Computed values

| compound | case | method | remark | result |
|---|---|---|---|---|
| single-silanol-terminated (101) surface of α-cristobalite SiO2 with a hydroxyl density of 4.9 nm⁻² | etch step (*O)3ZrF + H2O(g) → (*O)2ZrF(OH)···*OH (H2O adding across the Zr-O back bond; Zr in place of the reacting Si atom), 1.63 nm² slab model | transition-state theory on rev-vdW-DF2//r2SCAN+rVV10 | r2SCAN+rVV10 missed its lab check on barriers | base-10 logarithm of the reaction rate in s⁻¹ per unoccupied site, starting from the gaseous reactant at 1 Torr and 250 °C 4.1; base-10 logarithm of the reaction rate in s⁻¹ per unoccupied site, starting from the gaseous reactant at 1 Torr and 600 °C 3.4; log10 of the elementary-step rate constant in s⁻¹ from the adsorbed state at T = 25 °C 1.5; log10 of the elementary-step rate constant in s⁻¹ from the adsorbed state at T = 250 °C 6.4; log10 of the elementary-step rate constant in s⁻¹ from the adsorbed state at T = 600 °C 9.1 |
| a-InGaZnO4 (cooling rate 270 K/ps) | O atom (neighbours Ga at 1.86 Å (which has 4 O), In at 2.04 Å (3 O), Zn at 2.06 Å (4 O); 2.55 Å from the defect) at an O vacancy holding one H (charge 0; as H on metal; the missing O was bonded to 2 In, 1 Ga and 1 Zn; nearest metals Ga at 1.8 Å, Zn at 1.8 Å, In at 2.3 Å, In at 3.5 Å and In at 3.6 Å) | DFT-r2SCAN | not checked against measurements; a learned potential made the glass; this form is never the stable one in HSE06 | isotropic hyperfine interaction constant of the ¹⁷O nucleus -43.1 MHz; principal value of A(¹⁷O) with the smallest magnitude -25.0 MHz; ¹⁷O hyperfine coupling Ayy (intermediate-magnitude principal value) -25.6 MHz; largest-magnitude principal value of the ¹⁷O hyperfine tensor -78.8 MHz |
| bare (0001) face of ruthenium | reaction Ta(NMe2)5 → C10H29N5Ta* + H* (by C-H scission; Ta(NMe2)5 = pentakis(dimethylamido)tantalum) at a full inhibitor layer of butanethiol (bound by BuSH → C4H9S* + ½ H2; 5.7 per nm²), at a gas pressure of 10 Pa, in a 1.57 nm² simulation cell | transition-state theory on r2SCAN+rVV10 | not checked against measurements; a surface atom is drawn up, over an unknown barrier; from a constrained structure, not a true saddle; the final products' energy is unknown; with estimated vibrations | log10 of the net rate per site in s⁻¹ at 150 °C, ignoring competing reactions -73.5; log10 of the net rate per site in s⁻¹ at 250 °C, ignoring competing reactions -60.7; log10 of the net rate per site in s⁻¹ at 350 °C, ignoring competing reactions -51.9 |
| free-standing (-101) slab of monoclinic (P21/c) HfO2 with 8 cation layers | 1 × (2 N replacing 3 O) per surface in a 35 Å² cell | r2SCAN+rVV10 | not checked against measurements | surface excess stress parallel to the cell edge of length 5.18 Å (positive values indicate tension) -0.45 N/m; surface stress perpendicular to the 5.18 Å cell edge (tensile positive) 0.27 N/m; absolute shear surface stress along the 5.18 Å lattice vector 0.00 N/m |